## TaNbB [Cmcm]
r2SCAN+rVV10 results
shear modulus μ: 127 GPa
Young's modulus: 324 GPa

## NaNdO2 [I41/amd]
PBEsol, with HSE06's band energies results
electron mobility weighted by the density-of-states effective mass to the power 3/2: 23 cm2/V·s
electron mobility along the c axis of a tetragonal, trigonal or hexagonal crystal: 81 cm2/V·s

## BeCr2O4 [Pnma]
r2SCAN+U results
atomic volume: 9.1 Å3/atom

## BaAl2O(BO3)2 [R32]
r2SCAN0 results
remark: without LO-TO splitting
highest optical phonon frequency at Γ: 1332 cm⁻¹